Calculated properties

Formula, Symmetry, System, Functional, Result
AlLi₂NaF₆, "R3̄, No. 148", -, DFT (r2SCAN), lowest zone-center optical phonon frequency (negative if imaginary) 133.8 cm⁻¹; ⟨ε∞⟩ 1.877; zero-frequency electronic refractive index (directional average) 1.370; linear birefringence (e-ray index minus o-ray index) 0.007
Cu2CrS4, P-42m, -2% biaxial strain in the (001) plane, DFT (LDA), theoretical Eg (direct) 0.276 eV
SnCa₂S₃, "Immm, No. 71", -, DFT (r2SCAN), a 4.057 Å; lattice parameter b 5.746 Å; unit-cell parameter c 12.26 Å; mass density 3.428 g/cm3; mean nearest-neighbour distance 2.852 Å; mean separation ⟨d⟩ between sulfur and its 6 closest neighbors 2.878 Å
beryllium telluride, "P4₂/mnm, No. 136", uniaxially strained by -1% along [110], DFT (r2SCAN), total energy per atom referenced to zero strain 0.429 meV atom⁻¹; longitudinal stress in uniaxial tension (+) or compression (−) -0.575 GPa